{"compound": "fluorinated (-111) facet of m-HfO2 (θ_F = 18.3 nm⁻²)", "system": "C atom (bonded to H, 2 C and Mg; C-C 1.42 Å, C-Mg 2.31 Å; one of 5 alike) of intact adsorbed MgCp2, 0.76 nm⁻² coverage", "method": "r²SCAN ΔSCF on r²SCAN+rVV10 geometries", "remark": "not checked against measurements; the surface is metastable, as it has a lower form; partly dissociated, with a bond stretched by over 18%; a bond of the surface opens", "core-level C 1s binding-energy shift (relative to C bonded to H, 2 C and Mg in gaseous MgCp2) [eV]": 0.65, "initial-state part of the C 1s shift (relative to C bonded to H, 2 C and Mg in gaseous MgCp2) [eV]": 1.40, "final-state (screening) part of the C 1s shift (relative to C bonded to H, 2 C and Mg in gaseous MgCp2) [eV]": -0.75}
{"compound": "α-Al2O3(0001) chlorinated to 5.1 terminal Cl and 5.1 bridging OH per nm²", "system": "C atom (in C9H24HfN3; bonded to 3 H and N; one of 3 alike) of the adsorbed product of the step O-H* + Hf(NEtMe)4 → O-Hf(NEtMe)3* + HNEtMe, 0.73 nm⁻² coverage", "method": "HSE06 ΔSCF on r²SCAN+rVV10 geometries", "remark": "not checked against measurements; the product may have lower forms", "core-level C 1s binding-energy shift (relative to C bonded to 3 H and N in gaseous Hf(NEtMe)4, a mean over 4 such atoms) [eV]": 1.40}
{"compound": "a-SiO2 (4.1 OH/nm²)", "system": "C atom (in a molecule with no bond to the surface; bonded to 3 H and C; one of 3 alike) of intact adsorbed tBuOH, 0.69 nm⁻² coverage", "method": "r²SCAN ΔSCF on r²SCAN+rVV10 geometries", "remark": "not checked against measurements; one small patch, and a learned potential made the glass; the surface is metastable, as it has a lower form", "core-level C 1s binding-energy shift (relative to C bonded to 3 H and C in gaseous tBuOH) [eV]": -0.06, "initial-state part of the C 1s shift (relative to C bonded to 3 H and C in gaseous tBuOH) [eV]": 0.52, "final-state (screening) part of the C 1s shift (relative to C bonded to 3 H and C in gaseous tBuOH) [eV]": -0.58}